DFT results

At the MACE-MPA-0 (machine-learned potential) level, HfMgB4 (P6/mmm) (1 + 1 superlattice) shows a bulk modulus B of 156 GPa.
According to PET-OMat-S+D3(BJ) (machine-learned potential), Ga5AlN2P4 (P3m1) has a cell volume per atom of 17.2 Å³/atom.
According to SevenNet-0 (machine-learned potential), Zr4RuPd (P4/mmm) has a formation energy from the elements of -0.42 eV/atom.
According to PET-MAD-S 1.6+D3(BJ) (machine-learned potential), cinnabar (HgS) (P3_221) (+1.6% biaxial strain in the (11-20) plane) has a strain energy of 2.018 meV per atom and a mean in-plane stress σ_∥ (positive = tensile) of 0.801 GPa.